Simulation summary

ordered Ge0.25Si0.75 (C2), (100) face, 6.8 Å film with H-terminated surfaces | PBEsol | ionization potential: 4.30 eV
HfSnO4, (010) film, about 7 Å thick ({100} on the underlying tetragonal axes), with Se for the outermost O | PW91 | ionization potential: 5.80 eV
stishovite (silica) (P42/mnm), (001) face, 6.7-Å-thick slab | PBE | ionization potential: 6.81 eV; vs observed: SiO2 (amorphous): ionisation energy = 9.4 eV
HfSn3Se8, two-dimensional structure | PBE | ionization potential: 5.96 eV
ordered Sn0.25Ge0.75 (P3m1), (11-20) face, 6.3 Å film with H-terminated surfaces | LDA | ionization potential: 5.03 eV
Sc3SbAs2Se3Te6, two-dimensional structure | HSEsol (remark: doubtful) | ionization potential: 6.22 eV
SnGeSSe (R3m), (11-20) face, 8.0-Å-thick slab | PBEsol | ionization potential: 4.72 eV
hexagonal gallium telluride, two-dimensional structure, 1-layer slab | HSE06@PBE | ionization potential: 5.64 eV; vs observed: GaTe (C2/m): ionisation energy = 4.95 eV
ScAlN2 (R-3m), (10-10) surface, 3.5 Å film | HSE06 | ionization potential: 4.84 eV
Hf2ZrSe6 (C2/m), two-dimensional structure, 1-layer slab | LDA | ionization potential: 5.83 eV
SiSSe (P3m1), two-dimensional structure, 2L | HSE03 (remark: doubtful) | ionization potential: 5.77 eV
15R-zinc sulfide, (11-20) face, 5.7-Å-thick slab | PBE+D3 | ionization potential: 5.99 eV; vs observed: ZnS (phase not stated): ionisation energy = 7.5 eV (photothreshold)
hexagonal diamond (carbon), (0001) face, 12.5 Å film with H-terminated surfaces | PBEsol | ionization potential: 3.17 eV
hafnium oxide, slab cut parallel to the (001) plane, ~10 Å thick, outermost O replaced by Se | PBE | ionization potential: 6.84 eV
disilicon dinitride oxide, slab cut parallel to the (110) plane, ~9 Å thick, outermost N replaced by As | HSE06@PBE | ionization potential: 5.95 eV
chalcopyrite MgSnAs2 (I-42d), (110) surface, 8.7 Å film | revPBE+D3(BJ) | ionization potential: 5.07 eV
BiSbSTe2, two-dimensional structure | optB86b-vdW | ionization potential: 5.27 eV
zinc-blende tin carbide (F-43m), (110) face, 9.0 Å film with H-terminated surfaces | WC | ionization potential: 4.48 eV
AgInGe2O6 (R-3), (11-20) face, 10.4-Å-thick slab | LAK | ionization potential: 7.19 eV
WSSe (Imm2), two-dimensional structure, 2L | LDA | ionization potential: 5.33 eV
ordered Ga0.5Al0.5N (P4/mmm), (110) face, 4.1-Å-thick slab | PBE+D3(BJ) | ionization potential: 4.42 eV
Ga3Al2As3Sb2 (I-4m2), (100) face, 4.2-Å-thick slab | SCAN | ionization potential: 5.19 eV
Sc2AlN3 (Immm), (001) face, 13.9-Å-thick slab | PBE | ionization potential: 3.38 eV
Ga6Te2SeS3, two-dimensional structure | HSE06 (remark: doubtful: the run may have ended in a false, metastable or unconverged electronic or spin state) | ionization potential: 6.19 eV